First-principles data

Task: estimate the HSE result for K3SbO4 in Imm2.
Answer: density 2.654 g/cm³, mean distance to the nearest neighbour 2.122 Å, lattice constant a 6.406 Å, lattice constant b 8.592 Å and lattice constant c 6.891 Å

Task: estimate the r²SCAN result for Ba2SnAl in R3m.
Answer: density 3.986 g/cm³, mean distance to the nearest neighbour 3.108 Å, lattice constant a 4.629 Å, lattice constant c 28.31 Å and mean distance from the Sn site to its 3 nearest neighbours 2.775 Å